Simulation summary

r2SCAN+U gives alpha-manganese tetrafluoride (at 300 K) a cubic anharmonicity of the forces at classical thermal amplitudes as a percentage of the harmonic term of 17, a percentage of the inverse lifetime of heat-carrying phonons due to four-phonon collisions of 19 and a coherence contribution to lattice thermal conductivity in percent of 20.

r²SCAN gives sulvanite Cu3VS4 (P-43m) (at 300 K) a cubic anharmonicity of the forces at classical thermal amplitudes as a percentage of the harmonic term of 18, a percentage of the inverse lifetime of heat-carrying phonons due to four-phonon collisions of 12 and a coherence contribution to lattice thermal conductivity in percent of 1.

r²SCAN gives orthorhombic CaIn2S4 (calcium indium sulfide) (No. 66) a mean force-constant self-term for Ca of 44 N/m, a mean force-constant self-term for In of 162 N/m and a mean force-constant self-term for S of 115 N/m.

r²SCAN gives monoclinic Ag4P2S7 (No. 15) an Ag rms displacement from equilibrium along a, ⟨u_a²⟩^(1/2), at 298 K of 0.178 Å, a √⟨u_b²⟩ of Ag at 298 K of 0.190 Å, a 298 K rms displacement ⟨u_c²⟩^(1/2) of silver atoms of 0.183 Å, a P rms displacement from equilibrium along a, ⟨u_a²⟩^(1/2), at 298 K of 0.106 Å, a √⟨u_b²⟩ of P at 298 K of 0.109 Å and a 298 K rms displacement ⟨u_c²⟩^(1/2) of phosphorus atoms of 0.106 Å.

r²SCAN gives monoclinic TiCu2Se3 (No. 12) a Cu rms displacement from equilibrium along a, ⟨u_a²⟩^(1/2), at 298 K of 0.116 Å, a √⟨u_b²⟩ of Cu at 298 K of 0.119 Å, a 298 K rms displacement ⟨u_c²⟩^(1/2) of copper atoms of 0.111 Å, a Ti rms displacement from equilibrium along a, ⟨u_a²⟩^(1/2), at 298 K of 0.088 Å, a √⟨u_b²⟩ of Ti at 298 K of 0.094 Å and a 298 K rms displacement ⟨u_c²⟩^(1/2) of titanium atoms of 0.091 Å.

r2SCAN+rVV10 gives AsTeCl (P3m1) (at 300 K) a median speed of the phonons responsible for heat conduction along the hardest heat-flow direction of 1.2 km s⁻¹ and a median lifetime of phonons carrying heat along the worst-conducting direction of 18 ps.

r²SCAN predicts that orthorhombic Ga2Li2GeS6 (No. 43) (at 300 K) has a cubic anharmonicity of the forces at classical thermal amplitudes as a percentage of the harmonic term of 18, a percentage of the inverse lifetime of heat-carrying phonons due to four-phonon collisions of 11 and a coherence contribution to lattice thermal conductivity in percent of 25.

r2SCAN+rVV10 and PBEsol+U predicts that trigonal ULi2Br6 (No. 163) has an ε(0) of 7.3.

r2SCAN+rVV10 and r2SCAN gives AgInGa4Te8 (C2) (remark: signs depend on the cell's orientation) a piezoelectric constant e34 of -0.05 C/m² and a piezoelectric constant e36 of 0.01 C/m².

r2SCAN+rVV10 gives beta-Bi5O7I (remark: has imaginary modes; without LO-TO splitting) a maximum zone-center phonon frequency (no LO-TO splitting) of 623 cm-1.

r2SCAN+rVV10 gives hexagonal GaS (gallium(II) sulfide) (No. 187) (at 300 K) a median phonon group velocity (heat-carrying modes, κ_max direction) of 2.2 km s⁻¹ and a median relaxation time τ of the heat carriers in the direction of maximum thermal conductivity of 46 ps.

r2SCAN+U and HSE06 predicts that monoclinic GaFeLa2O6 (No. 14) has an ε(0) of 29.3.

r2SCAN+rVV10 predicts that orthorhombic HfMnSr2Se5 (No. 36) (at 600 K) has a frequency ω at which the normalized cumulative κL reaches 50% of 31 cm-1 and a frequency ω at which the normalized cumulative κL reaches 90% of 106 cm-1.

r²SCAN predicts that tetragonal TiSr2O3F2 (No. 129) (at 300 K) has a median heat-carrier MFP of 5.0 nm, a median speed of heat-carrying phonons of 2.8 km s⁻¹ and a median relaxation time τ of the heat carriers of 2.3 ps.

r2SCAN+U gives elpasolite N2H8NaCrF6 a NN N–H separation of 1.02 Å, a NN Cr–F separation of 1.91 Å and a NN Na–F separation of 2.33 Å.

r²SCAN predicts that Cu2Al2Se3S (C2) (at 300 K) has a cutoff frequency for 50% of the phonon heat transport in 100 nm grains of 46 cm-1 and a cutoff frequency for 90% of the phonon heat transport in 100 nm grains of 113 cm-1.

HSE06+SOC gives holes in Sr3Sc(BO3)3 (R-3) (remark: The holes are so heavy that they may hop rather than move in bands, which the calculation assumes) a maximum PF/τ at 300 K of 8.8 ×10¹⁰ W/(m K² s), a maximum PF/τ at 600 K of 8.6 ×10¹⁰ W/(m K² s) and a maximum PF/τ at 900 K of 7.9 ×10¹⁰ W/(m K² s).

r²SCAN predicts that orthorhombic LiAlC2N4 (No. 60) has a NN C–N separation of 1.21 Å, a NN Al–N separation of 1.98 Å and a NN Li–N separation of 2.22 Å.

HSE06+SOC predicts that holes in SbSe (Imm2) has a peak relaxation-time-normalized power factor at 600 K with S at least 100 μV K⁻¹ in absolute value of 26 ×10¹⁰ W/(m K² s) and a peak relaxation-time-normalized power factor at 900 K with S at least 100 μV K⁻¹ in absolute value of 68 ×10¹⁰ W/(m K² s).

HSE06+SOC predicts that electrons in monoclinic SbPO4 (antimony(III) phosphate) (No. 11) has a maximum PF/τ at 300 K of 15 ×10¹⁰ W/(m K² s), a maximum PF/τ at 600 K of 35 ×10¹⁰ W/(m K² s) and a maximum PF/τ at 900 K of 47 ×10¹⁰ W/(m K² s).

r2SCAN+rVV10 and r2SCAN gives LaAgTeSe (P21/c) a wavenumber ν̃ of the most intense IR line of 141 cm-1, an infrared intensity IIR of the strongest IR-active phonon of 200 km/mol, a total IR intensity of 921 km/mol and a highest longitudinal-optic (LO) polar mode frequency of 189 cm-1.

HSE06+SOC predicts that electrons in monoclinic AgB4O6F (No. 5) has an absolute Seebeck coefficient S(T = 300 K) at doping level N = 1e+18 cm⁻³ of -444 μV/K, an absolute Seebeck coefficient S(T = 300 K) at doping level N = 1e+19 cm⁻³ of -251 μV/K, an absolute Seebeck coefficient S(T = 300 K) at doping level N = 1e+20 cm⁻³ of -91 μV/K and an absolute Seebeck coefficient S(T = 300 K) at doping level N = 1e+21 cm⁻³ of -21 μV/K.

r2SCAN+SOC predicts that electrons in rhombohedral B4C (R-3m) has a maximum PF/τ at 300 K of 23 ×10¹⁰ W/(m K² s), a maximum PF/τ at 600 K of 51 ×10¹⁰ W/(m K² s) and a maximum PF/τ at 900 K of 67 ×10¹⁰ W/(m K² s).

r2SCAN+rVV10 and r2SCAN gives orthorhombic Ca3GeSe4 (No. 25) a 44 component of the elastic stiffness tensor in Voigt notation of 22.7 GPa, a 55 component of the elastic stiffness tensor in Voigt notation of 46.3 GPa and a 66 component of the elastic stiffness tensor in Voigt notation of 24.8 GPa.